{"formula": "Br1 Cl1 Zr1", "sg": "P2₁/m", "case": "two-dimensional crystal, number of layers: 1", "xc": "HSE06+D3", "electron affinity [eV]": 3.8}
{"formula": "Au2 Sc2 Zn3", "case": "(100) thin film, around 9 Å in thickness, indices relative to the ordered structure's axes, outermost Au exchanged for Pt", "xc": "r2SCAN", "density of states within about 0.2 eV of the Fermi level [states/eV per atom]": 0.520}
{"formula": "Sr2Bi2O2Te3", "sg": "C2/m", "xc": "PBEsol", "shear modulus (Hill average) [GPa]": 18.81, "Young's modulus (Hill average) [GPa]": 47.93, "Poisson's ratio (Hill average)": 0.274, "longitudinal speed of sound in a polycrystal [km/s]": 2.986, "transverse speed of sound in a polycrystal [km/s]": 1.665}
{"formula": "Ga2 In1 Se2 Te1", "sg": "Cm", "case": "two-dimensional crystal, 2-layer-thick film", "xc": "HSE06+D3(BJ)", "mean electron mass [electron masses]": 0.16}
{"formula": "Bi2 Hf2 Pd1 Ru1 (0 1 0) surface", "sg": "I4̄2d", "case": "9.0 Å thick layer", "xc": "HSE06", "electron affinity [eV]": 3.8}
{"formula": "Bi2 Pd5 Sr1", "case": "(001) thin film, around 12 Å in thickness, indices relative to the ordered structure's axes, outermost Bi exchanged for Sb", "xc": "AM05", "computed band gap [eV]": 0.0}
{"formula": "niggliite (PtSn)", "case": "Ir replacing Pt (Ir_Pt), 1 out of 16", "xc": "PBEsol", "remark": "doubtful", "density of states within about 0.4 eV of the Fermi level [states/eV per atom]": 0.340}
{"formula": "ordered GaAs₀.₄Sb₀.₆", "sg": "I4̄m2", "xc": "HSE06", "volume [Å³ per atom]": 26}